First-principles data

Calculations on Bi at an W site in a-W64B20N16 (averaged over sites) with r²SCAN (remark: not checked against measurements; a learned potential made the glass; some hops end in hardly any well; only 1 site gave a value; sites were chosen for an easy hop of the host's atom) yield a barrier to jump into a neighbouring W vacancy of 0.19 eV and an activation energy of the vacancy hop relative to that of W itself (difference in barriers minus vacancy binding) of -2.02 eV.
Calculations on Be at an W site in a-W2C (averaged over sites) with r²SCAN (remark: not checked against measurements; a learned potential made the glass; sites were chosen for an easy hop of the host's atom) yield a barrier to jump into a neighbouring W vacancy of 0.37 eV.